Formula	Symmetry	Functional	Result
tetragonal SiTe<sub>4</sub>	P-4, No. 81	r²SCAN	atomic volume 36.8 Å³ per atom
monoclinic B<sub>3</sub>P<sub>3</sub>N<sub>8</sub>	Cc, No. 9	G0W0 with the Bethe-Salpeter equation (from r²SCAN)	lowest direct exciton energy (G0W0+BSE) 5.34 eV; calculated exciton binding energy E<sub>b</sub> accounted for in the optical band gap 0.45 eV